{"compound": "(0001)-oriented α-quartz (SiO2) with 9.7 × 10¹⁴ geminal surface hydroxyls per cm²", "system": "etch step (*O)2Si(OH)2 + H2O(g) + NH3(g) → (*O)Si(OH)3 + *OH + NH3(g) (H2O breaking the Si-O back bond, with NH3 as the proton's relay), 1.44 nm² cell", "method": "r2SCAN+rVV10", "calculated gap between the highest occupied and lowest unoccupied levels of the thin slab before reaction, including surface states [eV]": 6.46, "calculated gap between the highest occupied and lowest unoccupied levels of the thin slab, surface states included, after the step and loss of any gaseous product [eV]": 6.35}